fluorinated m-HfO<sub>2</sub>(-111) slab with F coverage of 18.3 nm⁻², one impact of a neutral 25 eV Kr atom, impinging normally, impact parameters 1.14 Å (F, 1.0 Å above the top) and 1.30 Å (Hf, 0.5 Å below the top), slab 0 K, at the peak-force instant for the projectile by PBEsol on r2SCAN geometries (remark: not checked against measurements; one trajectory, not a mean) => potential energy with respect to the substrate at rest and the projectile at infinite separation 11.00 eV
silicon (111) terminated atop every surface silicon atom by hydrogen, with 5.2 hydrogen per nm² exchanged for bromine, one impact of a neutral 25 eV Ar atom, normal incidence, aim point 0.1 Å from the highest-lying Si, line–atom distances 0.11 Å (H, 1.5 Å above top) and 0.10 Å (Si, at top), 0 K slab, at the peak of the force on the projectile by r2SCAN+rVV10 on r2SCAN geometries (remark: not checked against measurements; one trajectory, not a mean) => potential energy with respect to the substrate at rest and the projectile at infinite separation 7.14 eV